Computed values

With PBEsol with a finer k-mesh on r2SCAN+rVV10 geometries, we obtain for a shorted capacitor of polar (Pca21) Hf0.5Zr0.5O2 (001) between W(110) electrodes (8 cation planes thick, ordered alloy, bcc W strained to fit the film, abrupt single-domain model, polarization counted from cubic fluorite, polarized from bottom to top, with one added H atom in the top electrode, one per 79 Å², neutral cell) (remark: not checked against measurements) a formation energy of the added H, relative to H₂ at 0 K, uncorrected of 0.27 eV. With PBEsol with a finer k-mesh on r2SCAN+rVV10 geometries, we obtain for the Mo/o-Hf₀.₅Zr₀.₅O₂/Mo stack in short circuit ((001)-oriented Pca2_1 film, (110)-oriented metal) (8 cation planes, ordered alloy, bcc Mo strained to the film, abrupt single-domain model, polarization relative to cubic fluorite, pointing from bottom to top, one extra H atom between cation planes 6 and 7 from the bottom, one per 79 Å², neutral cell) (remark: not checked against measurements; includes a change in the film far from the defect) a formation energy of the added H, relative to H₂ at 0 K, uncorrected of 0.94 eV.